Computed values

P migration along the Si³⁺–O–Si⁴⁺ path at a thick Si(001)/SiO2 interface under +2.0% strain (model D, across site 22, Si–O–Si angle 152°)
functional: HSE06 (CP2K, on a learned potential's structure)
formation energy E_f relative to the atom in bulk crystalline Si: 2.01 eV
E_final − E_initial for the jump: 0.154 eV

As hopping along Ge(for Si³⁺)-NH(for O)-Si⁴⁺ at a Si(111)/SiO2 interface, model A (across 33: Si-O-Si 149°) at -5.0% strain
functional: PET-MAD (a learned potential)
formation energy E_f relative to the atom in bulk crystalline Si: 2.95 eV
E_final − E_initial for the jump: 0.884 eV

Ge hopping along Si³⁺-O-Sn(for Si⁴⁺) at a Si(110)/SiO2 interface, model D (across 1: Si-O-Si 115°)
functional: PET-MAD (a learned potential)
formation energy E_f relative to the atom in bulk crystalline Si: -0.302 eV
E_final − E_initial for the jump: 1.99 eV

Si diffusion jump via O-C-O, with C occupying the Si⁴⁺ site, in SiO2/Si(110) interface model B (around site 1, ∠Si-O-Si = 123° and 124°)
functional: r2SCAN (VASP, relaxed, arrangements: 3)
formation energy E_f relative to the atom in bulk crystalline Si: 2.03 eV
E_final − E_initial for the jump: -0.446 eV

Al hopping along Si⁰-Si²⁺-O at a Si(001)/SiO2 interface, model A (entry 55: Si-Si 2.37 Å, Si-O-Si 148°)
functional: r2SCAN (VASP, relaxed, arrangements: 3)
formation energy E_f relative to the atom in bulk crystalline Si: 3.24 eV
E_final − E_initial for the jump: -2.05 eV

C hopping along O-Si⁴⁺-NH(for O) at a thick Si(001)/SiO2 interface, model A (around 18: Si-O-Si 136° and 129°) at +6.0% strain
functional: HSE06 (VASP, on a learned potential's structure)
formation energy E_f relative to the atom in bulk crystalline Si: 4.11 eV
Em: 2.53 eV

O–Si⁴⁺–O hop of N around site 126 (∠Si–O–Si = 162° and 131°) in a-SiO2 with one VO at strain ε = +1.0%
functional: PET-MAD (a learned potential)
formation energy E_f relative to the atom in bulk crystalline Si: 3.06 eV
E_final − E_initial for the jump: -0.263 eV

C hop via O-Si⁴⁺-O (Si(001)/SiO2 interface, model B, around site 32, ∠Si-O-Si 157°/152°, strain ε = +4.0%)
functional: HSE
formation energy E_f relative to the atom in bulk crystalline Si: 3.72 eV
E_final − E_initial for the jump: 0.486 eV

B hopping along Si²⁺-O-Sn(for Si³⁺) at a Si(001)/SiO2 interface, model B (across 19: Si-O-Si 148°) at -1.2% strain
functional: PET-MAD (a learned potential)
formation energy E_f relative to the atom in bulk crystalline Si: 2.05 eV
E_final − E_initial for the jump: -0.248 eV

boron diffusion path following Si(IV)–O–Si(IV) unit 1 with a bridging angle of 117° in the amorphous SiO2 network (model G)
functional: HSE
formation energy E_f relative to the atom in bulk crystalline Si: 2.30 eV
E_final − E_initial for the jump: 0.427 eV
Em: 1.49 eV

O–Si⁴⁺–Se migration path for germanium at the Si(110)–SiO2 boundary (Se in place of O, model D, site 12, θ(Si–O–Si) = 128° and 127°)
functional: r2SCAN (CP2K, relaxed, arrangements: 3)
formation energy E_f relative to the atom in bulk crystalline Si: 3.53 eV
E_final − E_initial for the jump: -0.587 eV

argon diffusion via Si⁰–Si²⁺–O at the +5.0% strained Si(001)/SiO2 interface (model A, entry 15, d(Si–Si) = 2.34 Å, ∠Si–O–Si = 138°)
functional: HSE06 (VASP, on relaxed structures)
formation energy E_f relative to the atom in bulk crystalline Si: -1.27 eV
Em: 0.439 eV

Si hopping along O-Si⁴⁺-O at a Si(110)/SiO2 interface, model G (around 19: Si-O-Si 137° and 125°) at -3.0% strain
functional: HSE
formation energy E_f relative to the atom in bulk crystalline Si: 3.48 eV
E_final − E_initial for the jump: -0.897 eV
Em: 1.46 eV

Ba hopping along Si³⁺-O-Si⁴⁺ at a Si(111)/SiO2 interface, model A (across 22: Si-O-Si 141°) at -2.4% strain
functional: PET-MAD (a learned potential)
formation energy E_f relative to the atom in bulk crystalline Si: -6.26 eV
E_final − E_initial for the jump: 2.21 eV

Pb hop at Si(110)/SiO2 (interface model A, path Si¹⁺-O-Si⁴⁺, across #28, Si-O-Si = 150°, strain ε = -0.1%)
functional: PET-MAD (a learned potential)
formation energy E_f relative to the atom in bulk crystalline Si: 0.722 eV
E_final − E_initial for the jump: 1.25 eV

S migrating along Si⁴⁺–O–Si⁴⁺ bridge 34 in a-SiO2 model E (∠Si–O–Si = 136°)
functional: PET-MAD (a learned potential)
formation energy E_f relative to the atom in bulk crystalline Si: 1.78 eV
Em: 0.749 eV

O hopping along Si²⁺-O-Si²⁺ at a Si(001)/SiO2 interface, model A (across 10: Si-O-Si 139°)
functional: PET-MAD (a learned potential)
formation energy E_f relative to the atom in bulk crystalline Si: 4.30 eV
Em: 0.463 eV

Rn hopping along O-Si⁴⁺-O in large amorphous SiO2, model A (around 60: Si-O-Si 125° and 125°)
functional: HSE06 (VASP, on a learned potential's structure)
formation energy E_f relative to the atom in bulk crystalline Si: -7.23 eV
E_final − E_initial for the jump: 0.203 eV

P diffusion along the Si²⁺-O-Ge path with Ge on the Si⁴⁺ site in Si(001)/SiO2 interface model A (across 24, Si-O-Si bond angle 148°)
functional: PET-MAD (a learned potential)
formation energy E_f relative to the atom in bulk crystalline Si: 3.24 eV
Em: 0.727 eV

Si hopping along O-Si⁴⁺-S(for O) at a Si(001)/SiO2 interface, model A (around 32: Si-O-Si 167° and 165°) at -5.0% strain
functional: PET-MAD (a learned potential)
formation energy E_f relative to the atom in bulk crystalline Si: 4.49 eV
Em: 0.211 eV

Tl hopping along Si³⁺-O-Si⁴⁺ at a Si(111)/SiO2 interface, model A (across 33: Si-O-Si 149°) at -3.8% strain
functional: PET-MAD (a learned potential)
formation energy E_f relative to the atom in bulk crystalline Si: -2.35 eV
E_final − E_initial for the jump: 8.20 eV

As atom jumping along the 136° Si³⁺–O–Si³⁺ linkage at site 14 of Si(111)/SiO2 interface model A at an applied strain of -4.0%
functional: PET-MAD (a learned potential)
formation energy E_f relative to the atom in bulk crystalline Si: 4.37 eV
Em: 0.33 eV

Pb hopping along Si⁰-Sn(for Si²⁺)-O at a rough Si(001)/SiO2 interface (entry 7: Si-Si 2.40 Å, Si-O-Si 132°)
functional: PET-MAD (a learned potential)
formation energy E_f relative to the atom in bulk crystalline Si: 0.913 eV
E_final − E_initial for the jump: -1.54 eV

As hop at Si(111)/SiO2 (interface model A, ε = +0.4%, path Ge→O→Si⁴⁺, Ge in place of Si³⁺, across bridge 25, θ(Si-O-Si) = 142°)
functional: PET-MAD (a learned potential)
formation energy E_f relative to the atom in bulk crystalline Si: 2.10 eV
E_final − E_initial for the jump: 1.04 eV